With PBEsol, we obtain for a neutral Na-on-Au antisite in NaAu3TiTe4 in P-43m (36-atom cell, from the pure elements) a formation energy of -0.82 eV.
With HSE06, we obtain for the neutral In vacancy (next to 12 Cu, 3 In and 1 Mg) in MgCu8In3 in P3m1 (36-atom supercell, referenced to the pure elements) (remark: doubtful: it includes the strain energy of another functional's geometry) a formation energy of 1.41 eV.
With SevenNet-l3i5 (machine-learned potential), we obtain for a neutral Mo-on-P antisite in CoMoP2 in P63/mmc (32-atom cell, from the pure elements) a formation energy of 1.37 eV.
Calculations on a neutral In vacancy (next to 2 As, 1 P and 1 Sb) in In5P3AsSb in Cm (30-atom cell, from the pure elements) with HSE06 yield a formation energy of 2.70 eV.
Calculations on a neutral O vacancy (site 2 of 2) in BaZnO2 in Cmcm (32-atom cell, from the pure elements) with MACE-MPA-0 (machine-learned potential) yield a formation energy of 4.49 eV.
With r²SCAN+rVV10, we obtain for the neutral S vacancy (site 2 of 3) in Hf3Sn2S3Se7 in P3m1 (45-atom supercell, referenced to the pure elements) a formation energy of 4.63 eV.
With r²SCAN+SOC, we obtain for a neutral N interstitial defect in BaSr in P6_3/mmc (supercell of 36 atoms, under barium-rich conditions) (remark: doubtful: it includes the strain energy of another functional's geometry) a formation energy of -1.52 eV.
Calculations on a neutral C interstitial defect in Ca2ZnGa7 in P-4m2 (30-atom supercell, referenced to the pure elements) with r²SCAN+SOC (remark: doubtful: it includes the strain energy of another functional's geometry) yield a formation energy of 2.71 eV.
Calculations on a neutral Mo-on-Ti antisite in Ti2MoAu in P4/mmm (32-atom supercell, referenced to the pure elements) with PBEsol yield a formation energy of 0.96 eV.
With SevenNet-0 (machine-learned potential), we obtain for a neutral In-on-Al antisite (site 2 of 4) in In2Al2N3P in Pm (32-atom supercell, referenced to the pure elements) a formation energy of 2.86 eV.
Calculations on a neutral Pd interstitial in PdAu6 in P4/mmm (supercell of 28 atoms, under gold-rich conditions) with WC (remark: doubtful: it includes the strain energy of another functional's geometry) yield a formation energy of -1.82 eV.
Calculations on the neutral Co vacancy in Co2Pt in I4/mmm (supercell of 27 atoms, under platinum-rich conditions) with LDA (remark: doubtful: it includes the strain energy of another functional's geometry) yield a formation energy of 1.91 eV.
Calculations on a neutral Y interstitial in Y3Zn2Al3 in Cmcm (48-atom supercell, referenced to the pure elements) with r²SCAN+SOC (remark: doubtful: it includes the strain energy of another functional's geometry) yield a formation energy of 1.98 eV.
With r2SCAN, we obtain for a neutral Sb vacancy in InAl4P4Sb in R3m (40-atom cell, from the pure elements) a formation energy of 2.68 eV.
Calculations on a neutral H interstitial defect in IrNi8 in I4/mmm (supercell of 27 atoms, under nickel-rich conditions) with r2SCAN yield a formation energy of 0.32 eV.
With PBEsol, we obtain for the neutral Te vacancy in YAsTe in P4/nmm (48-atom supercell, referenced to the pure elements) a formation energy of 1.60 eV.